DFT results

Q: What does r²SCAN+rVV10//rev-vdW-DF2 give for the reaction 1/2 [RhCl(CO)2]2(g) + 1/2 SiH4(g) → Rh(s) + 1/2 SiCl2(g) + 2 CO(g) + H2(g) (remark: this method missed its lab check, putting depositions too far uphill)?
A: The ΔG_rxn (200 °C, each gas at 1 bar) is 0.05 eV and the ΔG_rxn (300 °C, each gas at 1 bar) is -0.29 eV.